Computed values

compound, space group, system, theory, magnetic moment per atom [μ_B/atom]
Ni3Al2, P4/mmm, +1.5% biaxial strain in the (001) plane, PBEsol, 0.01